r²SCAN predicts that Mg6TiO8 [Fm-3m] has an energy of formation of -3.03 eV per atom.

r²SCAN predicts that trigonal In₂Al₄P₅Sb [#156] has an energy of formation of -0.50 eV per atom.

vdW-DF-cx predicts that Ta2CoP [Amm2] has a density of states within about 0.2 eV of the Fermi level of 0.907 states/eV per atom and a mean Fermi velocity of 2.786 10⁵ m/s.

LDA gives cubic K₃SH [#221] a bulk modulus of 24 GPa.